First-principles data

hybrid DFT (HSE06) predicts that ordered Hg0.5Zn0.5S(010) (Pmc2_1) (13.8 Å thick) has an electron affinity of 4.3 eV.
DFT (r2SCAN) gives the (110) surface of VN (I41md) (4.7 Å film) an electron affinity of 3.1 eV.
DFT (r2SCAN) predicts that a 2D sheet of MoSSe has an electron affinity of 4.2 eV.
DFT (PBEsol) gives a (100)-oriented film of InAl2P2As (≈8-Å-thick layer with the outermost As substituted by N, indices in the ordered crystal's lattice basis) an electron affinity of 4.8 eV.
DFT (PBEsol) gives the (110) surface of LiO (Pnma) (7.9 Å film) an electron affinity of 2.4 eV.
r²SCAN+SOC predicts that the (11-20) surface of SrMgZn2Ge2 (P-3m1) (8.6 Å film) has an electron affinity of 3.2 eV.
SG4 gives ordered RbAuSe0.5Te0.5(010) (Amm2) (7.0 Å thick) (remark: doubtful: the cells may differ in a second way, such as a distortion that only some of them made, so their differences needn't come from the stated change) an electron affinity of 2.6 eV.
DFT (r2SCAN) gives InAl2As3(100) (Pmn2_1) (12.3 Å thick) an electron affinity of 4.0 eV.
DFT (PBEsol) predicts that a (010)-oriented film of Sr2ScSbO6 (around 11 angstroms thick, outermost oxygen swapped out for sulfur) has an electron affinity of 5.3 eV.
HSEsol+SOC predicts that ordered Ga0.5Al0.5Sb(100) (Pmn2_1) (8.7 Å thick) has an electron affinity of 3.8 eV.
MS1 gives a 2D sheet of Ga3TeSeS (Cm) (1-layer slab) (remark: doubtful) an electron affinity of 3.5 eV.
DFT-LDA predicts that a 2D sheet of SnSe2 (R-3m) (5-layer) has an electron affinity of 5.8 eV. In experiments on SnSe2 (P-3m1), the electron affinity is 5.18 eV (n-type).